| Compound | Symmetry | Functional | Remark | Result |
|---|---|---|---|---|
| InAlSi2 | P4/mmm | SCAN | - | electronic DOS in a window of about ±0.2 eV centered on the Fermi energy 0.434 states/eV per atom; average Fermi velocity 10.21 10⁵ m/s |
| BiRh4Mn4Sb3 | P-43m, #215 | AM05 | doubtful: it includes the strain energy of another functional's geometry | energy relative to the composition-weighted average of MnRhSb and MnRhBi in their F-43m forms 2.151 meV atom⁻¹ |